Calculated properties

According to r2SCAN+rVV10, the etch step (*O)3Si(OH) + HF(g) + NH3(g) → (*O)2SiF(OH) + *OH + NH3(g) (HF breaking the Si-O back bond, with NH3 as the proton's relay) on amorphous SiO2 terminated with free OH groups at 1.4 per nm² (initial coordination shell of the reacting Si: 4 O at 1.62, 1.63, 1.65 and 1.66 Å, scissile bond 1.66 Å, supercell area 1.45 nm²) (remark: not checked against measurements; one patch of a glass that a learned potential made; one site of one small amorphous model; the surface is metastable, as it has a lower form) has a co-adsorption energy of both molecules before reaction (negative if bound) of -1.51 eV and a reaction energy (from the separated reactants to the adsorbed products, before desorption) of -2.89 eV.